Simulation summary

We ran DFT-PBE on BaSnHf$_{2}$O$_{6}$ (P4/mmm) (at 5 GPa) and found that its volume is 14 Å³ per atom.
We ran MACE-MPA-0 (machine-learned potential) on Ga3GdO6 (Cm) (remark: without LO-TO splitting) and found that its maximum zone-center phonon frequency (no LO-TO splitting) is 678 cm⁻¹.
In the lab, Mg0.5Zn0.5O (alloy) shows a band gap of 4.5 eV (film, metastable solid solution). We ran revTPSS on MgZnO2 (R3m) (+2.4% biaxial strain in the (0001) plane, other dimensions held) and found that its theoretical VBM–CBM gap is 1.4 eV.
When C$_{3}$Si (P3m1) (+3.6% shear strain between [0001] and [1-100]) is calculated with GFN1-xTB (tight binding), the energy relative to the unstrained structure is 6.124 meV per atom and the shear component of the stress tensor is 6.567 GPa.
We ran DFT (LDA) on MgCdZnO$_{3}$ (P3m1) (remark: doubtful: the gap is so narrow that the bands may be crossed or inverted) and found that its theoretical VBM–CBM gap is 0.1 eV.
We ran DFT (r2SCAN) on HfSiC$_{2}$ (R3m) and found that its unit-cell parameter a is 3.299 Å, its cell parameter along the c axis is 16.68 Å, its volumetric mass density is 7.309 g cm⁻³, its average distance from each atom to its closest neighbor is 1.965 Å, its distance from hafnium to the closest atom in its first coordination shell is 2.096 Å and its longest Hf–X distance (X = first-shell neighbor) is 2.213 Å.
We ran DFT-PBE on τ2-Cr$_{3}$Al$_{9}$Si and found that its total magnetic moment per atom is 0.0 Bohr magnetons per atom.
We ran DFT (LDA) on Pb$_{2}$HfTiO$_{6}$ (Fm-3m) (+2% biaxial strain in the (001) plane, other dimensions held) (remark: doubtful) and found that its m$_{e}$* is 0.26 m_e.
We ran r²SCAN+rVV10 on SnGeBi2Te5 (R3m) (remark: doubtful: it includes the strain energy of another functional's geometry) and found that its formation energy per atom is -0.2 eV atom⁻¹.
When CoNiAl$_{2}$ (P4/mmm) (+2.4% biaxial strain in the (100) plane, other dimensions held) is calculated with DFT-PBEsol, the DOS within ~0.2 eV of E$_{F}$ is 0.583 states/eV per atom, the Fermi-surface average of v$_{F}$ is 3.799 10⁵ m/s, the energy relative to the unstrained structure is 15.06 meV per atom and the half-trace of the in-plane stress tensor (compression negative) is 8.437 GPa.
We ran SevenNet-0+D3(BJ) (machine-learned potential) on In3TeSeS (Cm, No. 8) and found that its volume is 30 Å³ per atom.
We ran SevenNet-0 (machine-learned potential) on a sheet of VSnSe$_{4}$ (-1.6% biaxial strain in its plane) and found that its energy relative to the unstrained structure is 2.924 meV per atom and its mean in-plane 2D stress (positive = tensile) is -0.766 N/m.